| Crystal | Symmetry | System | Functional | Remark | Result |
|---|---|---|---|---|---|
| Y₄Au₃Zn (110) surface | P4/mmm, #123 | 7.5-Å-thick slab | vdW-DF-cx | doubtful: it includes the strain energy of another functional's geometry | specific surface energy 1.45 J/m^2 |
| ZrNbSn₂Se₈ | Pm, #6 | - | HSE06+D3(BJ) | - | calculated band gap 0.00 eV |
| La₄Bi₃Te | I4/mmm, #139 | Pb_Bi (site 2 of 2), 6.67% Pb substitution | DFT-r2SCAN | - | density of states N(E) averaged over approximately EF ± 0.4 eV 0.308 states/eV per atom |
| NbRuPt2 | P4/mmm | Cu substituting for Pt, 25% Cu | PBEsol+SOC | - | density of states N(E) averaged over approximately EF ± 0.4 eV 0.464 states/eV per atom |
| FeCo₅Ni₂ (100) surface | I4/mmm, #139 | 5.2-Å-thick slab | DFT-PBEsol | - | vacuum work function 4.89 eV |
| calcium nitride fluoride (Ca₂NF) | Fd3̄m, #227 | (001) facet, 12.3-Å-thick slab | DFT-r2SCAN | - | electron affinity χ 1.31 eV |
| ZrNbAlC | P6₃mc, #186 | - | HSE12s | - | density of states N(E) averaged over approximately EF ± 0.4 eV 0.276 states/eV per atom |
| ScTi₂Al₄ | I4/mmm, #139 | neutral Scᵢ, 28-atom supercell | DFT-r2SCAN | - | greatest distance moved by any host atom 1.138 Å |